Computed values

compound  functional  remark  result
crystalline HfTa–amorphous ZrO<sub>2</sub> interface, with 7 interfacial O atoms per nm²  DFT (r2SCAN)  a learned potential made the glass  work function of the separated electrode 3.992 eV; rigid work of separation 3.422 J/m²
cubic AlAs (110)/cubic CdS (110) heterojunction  r2SCAN+rVV10 with dielectric-dependent hybrid r2SCAN band edges  -  valence band discontinuity ΔE<sub>v</sub> (positive if higher in AlAs) 1.10 eV